Calculated properties

Q: What does HSE give for B on the Si site of a Si dangling bond with back bonds to two C and one N, near the interface of nitrided SiO₂ on (112̄0) 4H-SiC (distance 0.7 Å from interface 2 into 4H-SiC) (remark: one site in one model; this method missed its lab check)?
A: The C1̄3 Fermi-contact coupling constant of the atom with the highest spin density, charge state +1 is 84.4 MHz.

Q: What does HSE give for a substitutional carbon defect (C_Si) near the Al₂O₃-on-SiC interface (4H polytype, (0001) plane) (z = 3.4 Å on the 4H-SiC side of interface 1 (Si-face (0001) 4H-SiC against Al₂O₃), bonded to 4 C atoms) (remark: one site in one model; this method missed its lab check)?
A: The C1̄3 Fermi-contact coupling constant of the atom with the highest spin density, charge state -1 is 128.8 MHz.

Q: What does HSE give for C substituting for O, with H added, near the a-HfO₂/a-InGa₃Zn₂O₈ interface (at a depth of 0.1 Å in amorphous HfO₂ from interface 1) (remark: one site in one model; its depth differs with its charge; this method missed its lab check)?
A: The C1̄3 Fermi-contact coupling constant of the atom with the highest spin density, charge state +4 is 98.2 MHz.